DFT results

Hg4Se3S (Pmn2_1) by HSE06 with spin-orbit coupling -> calculated energy gap 0.00 eV
MoGd3O7 (P2_12_12_1) by r2SCAN+U -> net magnetization 0.00 μ_B/atom
Ni3Co13 (Amm2) by r2SCAN meta-GGA -> maximum on-site magnetic moment 1.94 μ_B, μ_0M_s 1.74 T, magnitude of the spin polarization at the Fermi level 65 %, energy by which FM order is favored over the best competing order 136.6 meV per magnetic atom
Sc2Fe3Al (P63/mmc), (20-21) surface by r2SCAN meta-GGA -> surface energy σ 1.98 J m-2
Rh5Sr6O15 (R32) by r2SCAN meta-GGA -> calculated minimum direct band gap 0.35 eV, calculated electronic band gap Eg with SOC included 0.35 eV
sarcopside-type Ni3P2O8 by r2SCAN+U+rVV10 -> ρ 4.44 g/cc, energy relative to competing phases -24 meV/atom
AlCoSc (Cmcm) by r2SCAN meta-GGA -> ρ 4.67 g/cc, energy relative to competing phases 21 meV/atom, cohesive energy Ec 4.57 eV atom⁻¹, electronic DOS g(EF) 0.53 per eV per atom
MgSc2H2 (I4/mmm) by r2SCAN meta-GGA -> enthalpy of formation -0.47 eV atom⁻¹
Mo3ZrB2C2 (113) surface (Amm2) by r2SCAN meta-GGA -> surface energy σ 2.50 J m-2
Al2BeSiN4 (I-42m) by r2SCAN meta-GGA -> net magnetization 0.00 μ_B/atom
Sn3SbTe2 (Pnma) by r2SCAN+rVV10 -> net magnetization 0.00 μ_B/atom
WZrN2 (Pnma) by PBEsol+DMFT at 600 K -> magnetic-ion contribution to the states at the poorer edge of the DMFT gap (0 if there is no gap or a wide band sets it) 0.00 %